Computed values

Compound  Symmetry  Theory  Result
Cs3UCl8  P63mc  r2SCAN+U  field gradient Vzz (Cs) -5.65 ×10²¹ V/m²; field gradient's asymmetry (Cs) 0.04; quadrupole coupling size (Cs) 0.468 MHz; highest NQR line (Cs) 0.100 MHz
CaLa3S4  #65  r2SCAN meta-GGA  field gradient Vzz (Ca) 0.11 ×10²¹ V/m²; field gradient's asymmetry (Ca) 0.45; quadrupole coupling size (Ca) 0.112 MHz; highest NQR line (Ca) 0.023 MHz
Ta2Rh6B  #225  r2SCAN meta-GGA  field gradient Vzz (Ta) 0.00 ×10²¹ V/m²; field gradient Vzz (Rh) -2.31 ×10²¹ V/m²; field gradient's asymmetry (Rh) 0.00; field gradient Vzz (B) 0.00 ×10²¹ V/m²
ScMg2Pt2  #59  r2SCAN meta-GGA  field gradient Vzz (Sc) 1.77 ×10²¹ V/m²; field gradient's asymmetry (Sc) 0.95; quadrupole coupling size (Sc) 9.41 MHz; highest NQR line (Sc) 1.82 MHz
GaMoSbO6  #102  r2SCAN meta-GGA  field gradient Vzz (Ga) 2.53 ×10²¹ V/m²; field gradient's asymmetry (Ga) 0.13; quadrupole coupling size (Ga) 10.5 MHz; highest NQR line (Ga) 5.25 MHz; field gradient Vzz (Mo) -15.6 ×10²¹ V/m²; field gradient's asymmetry (Mo) 0.64
KLiO  #62  r2SCAN meta-GGA  field gradient Vzz (K) -1.43 ×10²¹ V/m²; field gradient's asymmetry (K) 0.53; quadrupole coupling size (K) 2.08 MHz; highest NQR line (K) 1.09 MHz; field gradient Vzz (Li) 0.55 ×10²¹ V/m²; field gradient's asymmetry (Li) 0.50
Zr2Ni2Bi  P4/mbm  r2SCAN meta-GGA  field gradient Vzz (Zr) -9.73 ×10²¹ V/m²; field gradient's asymmetry (Zr) 0.68; quadrupole coupling size (Zr) 41.4 MHz; highest NQR line (Zr) 11.5 MHz; field gradient Vzz (Ni) 3.05 ×10²¹ V/m²; field gradient's asymmetry (Ni) 0.60
Fr3La(AsO4)2  #164  r2SCAN meta-GGA  field gradient Vzz (La) 7.20 ×10²¹ V/m²; field gradient's asymmetry (La) 0.00; quadrupole coupling size (La) 35.9 MHz; highest NQR line (La) 7.69 MHz; field gradient Vzz (As) -5.26 ×10²¹ V/m²; field gradient's asymmetry (As) 0.00